Simulation summary

amorphous InGaZnO4, O atom (bonded to 1 In and 2 Ga; 3.09 Å from the defect) at an O vacancy holding one H (charge +1; as H on metal; the missing O was bonded to 3 In and 1 Ga; nearest metals In at 2.1 Å, In at 2.2 Å, Ga at 2.3 Å, In at 2.3 Å and Ga at 3.3 Å)
functional: HSE06 on r2SCAN geometries
remark: such values missed their lab check; a learned potential made the glass
C_Q (e²qQ/h) of ¹⁷O: 3.19 MHz